At the PBEsol level, the neutral O vacancy (V_O) (site 3 of 3) in theta-aluminum(III) oxide (30-atom supercell, O-rich conditions) shows an E_f of 6.75 eV.